DFT results

| crystal | space group | theory | heat of formation [eV per atom] |
|---|---|---|---|
| Bi1 Na1 O2 | C2/c | DFT (r2SCAN) | -1.49 |
| I2 Ra1 | Fm-3m | DFT (r2SCAN) | -2.05 |
| SmMoFe11 | Imm2 | DFT (r2SCAN) | 0.07 |
| ordered MgSe0.5S0.5 | P-4m2 | DFT (r2SCAN) | -1.55 |